Calculated properties

| Crystal | Symmetry | System | Theory | Remark | Result |
|---|---|---|---|---|---|
| bare AlN(10-10) slab | - | recoil ejection of N from the surface, kick along the outward normal to the N atom, which has 4 N-Al bonds to the surface and lies 0.84 Å below the highest atom, 0.93 nm² cell at 0 K, one trajectory after a recoil of 12.51 eV | r²SCAN molecular dynamics | - | attractive force drawing N back to the surface after 4.18 fs 3.38 eV/Å; attractive force drawing N back to the surface after 8.67 fs 3.81 eV/Å; attractive force drawing N back to the surface after 12.77 fs 5.31 eV/Å; attractive force drawing N back to the surface after 18.54 fs 2.99 eV/Å; attractive force drawing N back to the surface after 25.34 fs 3.11 eV/Å; attractive force drawing N back to the surface after 32.28 fs 2.76 eV/Å |
| cubic Y2O3 | Ia-3 | F on O's site, in its lowest form at each charge | HSE06 | not checked against measurements | Fermi level above E_V at which the stable charge state changes between +1 and -1, for a hydrostatic volume change of -1.5% 5.135 eV; Fermi level above E_V at which the stable charge state changes between +1 and -1, for a hydrostatic volume change of +1.5% 5.064 eV; charge transition level ε(+1/-1) relative to the VBM at -2% biaxial strain in the (001) plane, most favorable defect orientation 5.126 eV; charge transition level ε(+1/-1) relative to the VBM at +2% biaxial strain in the (001) plane, most favorable defect orientation 5.000 eV; defect level E(+1/-1) − E_v in the most stable orientation, uniaxially stressed along [110] to -1% strain 5.105 eV; defect level E(+1/-1) − E_v in the most stable orientation, uniaxially stressed along [110] to +1% strain 5.081 eV |
| bare MgO(100) | - | N atom (bonded to 2 H and C, and to Mg of the surface) of intact adsorbed aniline, coverage 0.71 per nm² | HSE06 ΔSCF on r²SCAN+rVV10 geometries | - | nitrogen 1s ionisation energy referred to the adsorbate-free surface's vacuum level after calibration against a single measured line 405.12 eV |
| vanadium on B's site in free-standing monolayer h-BN | - | - | r²SCAN+rVV10 with spin–orbit coupling | the conduction band edge is a weakly bound state; such values missed their lab check | (0/+1) thermodynamic transition level below the conduction band edge 4.48 eV; (-1/0) thermodynamic transition level below the conduction band edge 1.46 eV |
| cubic Al2LiPd | Fm-3m, cubic | r2SCAN structure | r²SCAN with spin–orbit coupling | - | G/A (ballistic) across (001) 0.660 ×10¹⁵ S/m²; G/A (ballistic) across (110) 0.675 ×10¹⁵ S/m²; G/A (ballistic) across (111) 0.718 ×10¹⁵ S/m² |
| bare α-Al2O3(0001) | - | surface Al atom (bonded to 3 O, and to F of the adsorbate; 0.7 Å above the adsorbate-free surface's top heavy atom; one of 2 alike) beside reacted MoF6 (split into F4Mo (on Al and O) and 2 × F (on Al)), coverage 0.73 per nm² | r²SCAN on r²SCAN+rVV10 geometries | other products may be lower | net Bader charge of the aluminum atom in the ground state 2.49 e; Bader charge on Al in the core-hole state, including the charge of the hole 2.98 e; full span of initial-state Al 2p3/2 XPS shifts within the set of like atoms (highest − lowest) 0.36 eV |
| low-density amorphous InGaZnO4 (4.75 g/cm³) | - | Ga atom (neighbours O at 1.82, 1.84, 1.88 and 1.89 Å; nearest metal In at 2.79 Å; 4.7 Å from the defect) at an O vacancy (charge +1; the missing O was bonded to 3 In and 1 Ga; nearest metals In at 2.0 Å, In at 2.3 Å, In at 2.5 Å, Ga at 2.7 Å and Zn at 3.5 Å) | LAK on r²SCAN geometries | a learned potential made the glass; this form is never the stable one in HSE06 | s-projected atomic spin population (PAW sphere) 0.004 electrons; l = 1 projected spin population in the atom's PAW augmentation sphere 0.003 electrons; d contribution to the atomic spin moment inside the PAW sphere 0.001 electrons |
| Si(100)-(2×1):H with one H per dimer atom | - | reaction Si-H* + TiI4 → Si-TiI3* + HI, 1.18 nm² cell | rev-vdW-DF2//r²SCAN+rVV10 | r2SCAN+rVV10 missed its lab check on barriers | activation energy E_a referenced to the adsorbed state 1.64 eV; apparent barrier (transition state vs. separated reactants) 1.18 eV |
| m-hafnia | - | As replacing Hf, in the growth that favours it most, with chemical potentials relative to the elements of -0.76 eV for As and -8.21 eV for Hf | r²SCAN with HSE06 band edges | not checked against measurements | formation energy (charge +1, Fermi level at VBM) -0.67 eV; formation energy (charge -1, Fermi level at VBM) 3.69 eV; ΔH_f (E_F = E_VBM + E_g/2) 0.85 eV |
| one molybdenum atom on an unsupported 1T-PtS2 monolayer with two sulfur vacancies, one on each side, at the closest possible distance | - | - | HSE06+rVV10 on r²SCAN+rVV10 geometries | not checked against measurements; the empty opening is metastable; a trap on the path costs more to leave; assumes that the spin changes freely; leaving the opening costs more | cross-layer diffusion barrier starting at the landing site 1.15 eV |
| the reaction MoHCp(CO)* → MoH(Cp)* + CO* on Mo(110) | - | - | optB88-vdW//rev-vdW-DF2 | this method puts whole depositions too far uphill | reaction energy E_rxn, non-interacting separate adsorbates 0.70 eV |
| gaseous GeCl3(dmp) | - | name: trichloro(3-dimethylaminopropyl)germane | ωB97M-V without VV10//ωB97X-D3(BJ) | - | molecular dipole moment 4.95 D |
| amorphous In-Ga-Zn oxide (In:Ga:Zn = 4:2:3) | - | In atom (with a share of the trapped electrons; neighbours O at 2.11, 2.13, 2.21 and 2.25 Å; nearest metal Zn at 2.74 Å; 2.8 Å from the defect) at interstitial H (charge -1; as a hydroxyl; nearest metals Zn at 2.3 Å, Ga at 2.5 Å, Zn at 2.6 Å, In at 2.8 Å and Zn at 2.9 Å) | LAK on r²SCAN geometries | such values missed their lab check, which had only other elements; a learned potential made the glass; it may ionize in a larger cell; metals trap two of the electrons, and in HSE06 such forms are almost never as stable as charge +1; includes a lasting rearrangement of the glass | ¹¹⁵In quadrupole coupling C_Q (eQV_zz/h) -302 MHz; EFG asymmetry parameter η 0.45 |
| A15 triniobium aluminide | Pm-3n, cubic | r2SCAN structure | r2SCAN | the lattice has imaginary phonons at 295 K in one or more functionals | Fermi velocity averaged over the Fermi surface 3.01 ×10⁵ m/s |
| amorphous 3:1:2 indium-gallium-zinc oxide | - | Zn atom (bonded to 5 O; 3.56 Å from the defect) at an O vacancy holding one H (charge +1; as H on metal; the missing O was bonded to 3 In; nearest metals In at 2.0 Å, In at 2.0 Å, In at 2.2 Å, Ga at 3.5 Å and Zn at 3.7 Å) | r2SCAN | such values missed their lab check; a learned potential made the glass | ⁶⁷Zn quadrupolar coupling constant C_Q 13.7 MHz; EFG asymmetry parameter η 0.69 |
| N_O substitution in the TiN(001)/amorphous SiO2/TiN(001) sandwich containing 1.7 extra O per nm² | - | 1.9 Å from the electrode's outer plane at interface 1, at a site bonded to 2 Si + 1 Ti, 8.6×10¹³ per cm² | PBEsol | one site in one model; not checked against measurements | ΔE_f at the gate-electrode Fermi level, N2 and O2 molecules as references 2.84 eV |
| Ta | Im-3m | Co on Ta's site | RPBE | the same calculation in PBEsol missed its lab check | defect relaxation volume -8.0 Å3; biaxial strain coefficient of the formation energy, (110) plane, tensile strain positive 92 meV/%; strain derivative of the defect formation energy under uniaxial tension along [100] 23 meV/% |
| Sb in place of one Ni atom 0.7 Å below the Si-terminated NiSi2(111) surface | - | Sb relaxes off the site | rev-vdW-DF2 | this method missed its lab check on pure metals; reference state: metastable, as a structure with a displaced host atom lies lower | segregation energy E_seg with respect to the same type of site at a depth of 3.8 Å (negative if this site is favoured) -3.98 eV |
| cubic AlMo3 | Pm-3n, cubic | Mo-on-Al antisite defect | PBEsol + dilute-defect thermodynamics | not checked against measurements | low-T effective defect formation energy, E_f^eff, for the on-stoichiometry crystal 1.36 eV |
| amorphous 3:1:1 indium-gallium-zinc oxide | - | O atom (bonded to 1 In, 1 Ga and 1 Zn; 2.92 Å from the defect) at an O vacancy (charge 0; the missing O was bonded to 3 In; nearest metals In at 1.7 Å, In at 2.0 Å, In at 2.6 Å, Zn at 3.3 Å and In at 3.6 Å) | r2SCAN | not checked against measurements; a learned potential made the glass; with the core hole its sign may differ | O 1s binding energy shift without final-state effects, relative to the O average in the defect-free film -0.79 eV; initial-state contribution to the O 1s binding energy shift, referenced to the same atom with no defect present 0.00 eV |
| SiO/Ru(0001) | - | - | rev-vdW-DF2 | this method missed its lab check | E_ads (negative if bound) -2.79 eV; formation energy (gas-phase references: H2O, SiH4, H2) -1.48 eV |
| pristine (0001) facet of β-phase Si3N4 | - | surface Si atom (bonded to 3 N; 0.5 Å below the surface's top heavy atom; one of 9 alike) | r²SCAN on r²SCAN+rVV10 geometries | the surface is metastable, as it has a lower form | net Bader charge of the silicon atom in the ground state 2.91 e |
| BaNiSn3 | I4mm | r2SCAN structure | PBEsol | - | Fermi velocity averaged over the Fermi surface 6.78 ×10⁵ m/s |
| a free-standing (011) film of 8 cation layers cut from polar orthorhombic (Pca21) ZrO2 | - | polar axis c, with 3 H2O taken up on each face per 38 Å² cell | PBEsol on r²SCAN+rVV10 geometries | not checked against measurements; includes the effect of the field from its faces' net charge | slab energy in excess of the bulk crystal and free H2O at 0 K, divided by the total area of both surfaces -0.084 J/m2; ΔE vs. bulk m-phase (P21/c) and free H2O at 0 K 27.4 meV per cation |
| cubic zinc telluride | F-43m, cubic | - | HSE06 (partly with r²SCAN force constants) | - | frequency of the highest phonon mode 6.08 THz; direction-averaged v_ST 2.02 km s⁻¹; directionally averaged fast transverse sound velocity 2.36 km s⁻¹; directionally averaged longitudinal sound velocity 3.86 km s⁻¹ |
| hydrogen-free silicon oxycarbide glass with 9 atomic percent carbon (simulated as Si42C10O64) | - | reaction Si-O + H2 → Si-H + H-O of one molecule with one Si-O bond, at one 1.67 Å bond picked for a low transition state, with the attacked Si bonded to 4 O, and the leaving O to 2 Si at an angle of 158° to the bond | rev-vdW-DF2 on r²SCAN+rVV10 geometries | the same calculation in r2SCAN+rVV10 missed its lab check on reaction energies; the glass is a bond-switching model | reaction energy ΔE referenced to the isolated molecule and the bare glass, negative if favorable 0.20 eV |
| calcium-doped ZrO2 in the polar Pca2_1 phase, Ca on 3.12% of cation sites with compensating V_O on 1.56% of O sites | - | (001) film at -2% biaxial strain, one quasi-random Zr31CaO63 cell, uniform polarization reversal through the tetragonal structure | HSE06 on r²SCAN+rVV10 geometries | not checked against measurements | polarization reversal barrier 32.4 meV per formula unit |
| an O vacancy near the interface of monoclinic ZrO2(001) on amorphous SiO2 | - | 0.6 Å into the amorphous SiO2 from interface 1, at a site bonded to 1 Si + 1 Zr | HSE06 | one site in one model; this method missed its lab check; includes rebonding | optical charge-transition level (-1 → 0) above E_V of m-ZrO2 3.96 eV; energy gained by relaxing the defect in charge state 0 from the geometry of charge state -1 1.03 eV; total mass-weighted displacement, 0/-1 3.4 amu^½ Å |
| aqueous cleavage of the Si-C bond of Si(OH)3-C≡CH (a cluster model of a low-k film, as made or after a plasma) by water | - | 3 further explicit waters, in pure water, an alternative to the lowest path found, associative path | ωB97M-V/C-PCM//B3LYP-D4 | this method missed its lab check | free energy of activation ΔG_act (25 °C, max. rise from reactants or any prior minimum) 114.2 kJ/mol |
| bare Co(0001) | - | C atom (bonded to 3 H and Si; one of 3 alike) of intact adsorbed SiMe3(NMe2), coverage 1.19 per nm² | r²SCAN+rVV10 | - | smallest bond length d(C–H) 1.09 Å; length of the longest carbon–hydrogen bond 1.10 Å; internuclear distance of the carbon-silicon bond 1.86 Å; height above the topmost non-hydrogen atom of the adsorbate-free surface 3.2 Å |
| gas-phase dissociative ionization e⁻ + InH2(NMe3) → InH(NMe3) + H⁺ + 2 e⁻ | - | - | r²SCAN-D4//ωB97X-D3(BJ) | not checked against measurements | 0 K thermochemical limit for the reaction 15.39 eV |
| cubic titanium mononitride | Fm-3m, cubic | migration of the Co interstitial | optB86b-vdW on r²SCAN geometries | not checked against measurements | 3D migration barrier 1.06 eV; solution energy at the highest saddle point, relative to bulk Co 6.93 eV |